DFT (r2SCAN) run on CaIrAl6 [P4/mmm], 193Ir nuclear gamma resonance (NGR) spectrum finished: quadrupole splitting (Ir) = 0.99 mm/s, field gradient Vzz (Ir) = 6.44 ×10²¹ V/m², field gradient's asymmetry (Ir) = 0.00
DFT (r2SCAN) run on Zr2AuGa3 [Cm], 197Au Mössbauer spectrum finished: quadrupole splitting (Au) = 1.53 mm/s, field gradient Vzz (Au) = 14.1 ×10²¹ V/m², field gradient's asymmetry (Au) = 0.39